First-principles data

TlAuK2O in P21/m
functional: r²SCAN+rVV10
⟨q_Bader⟩(K): 0.79 e
⟨q_Bader⟩(Au): -0.75 e
⟨q_Bader⟩(Tl): 0.46 e
⟨q_Bader⟩(O): -1.30 e

Al4CoSc in Cmcm
functional: r2SCAN
⟨q_Bader⟩(Sc): 1.49 e
⟨q_Bader⟩(Co): -4.06 e
⟨q_Bader⟩(Al): 0.64 e

SnNiAg2F8 in P2/m
functional: r²SCAN+U
⟨q_Bader⟩(Ag): 0.82 e
⟨q_Bader⟩(Ni): 1.49 e
⟨q_Bader⟩(Sn): 2.82 e
⟨q_Bader⟩(F): -0.74 e

InFe6Sc12 in Im-3
functional: r2SCAN
⟨q_Bader⟩(Sc): 1.20 e
⟨q_Bader⟩(Fe): -1.91 e
⟨q_Bader⟩(In): -2.70 e

Pd2MnSc in P4/mmm
functional: r2SCAN
⟨q_Bader⟩(Sc): 1.62 e
⟨q_Bader⟩(Mn): 0.64 e
⟨q_Bader⟩(Pd): -1.13 e

SnAlY2C in P4/mmm
functional: r2SCAN
⟨q_Bader⟩(Y): 1.63 e
⟨q_Bader⟩(Al): 1.36 e
⟨q_Bader⟩(Sn): -1.81 e
⟨q_Bader⟩(C): -2.82 e

Cr4GaMnS8 in F-43m
functional: r2SCAN
⟨q_Bader⟩(Mn): 1.20 e
⟨q_Bader⟩(Ga): 1.26 e
⟨q_Bader⟩(Cr): 1.40 e
⟨q_Bader⟩(S): -1.01 e

Ga4Mg3Y2 in Cmce
functional: r2SCAN
⟨q_Bader⟩(Y): 1.49 e
⟨q_Bader⟩(Mg): 1.44 e
⟨q_Bader⟩(Ga): -1.83 e